DFT results

Calculations on an O atom (bonded to 3 In and 1 Ga; 3.83 Å from the defect) at an O vacancy (charge 0; the missing O was bonded to 2 Ga and 1 Zn; nearest metals Ga at 1.4 Å, Ga at 1.6 Å, Zn at 2.2 Å, Ga at 3.3 Å and In at 3.3 Å) in amorphous InGaZnO4 with a low mass density of 5.24 g cm⁻³ with r2SCAN meta-GGA (remark: such values missed their lab check; a learned potential made the glass) yield a ¹⁷O quadrupolar coupling constant C_Q of -2.64 MHz and an asymmetry parameter of the nuclear quadrupole interaction of 0.70.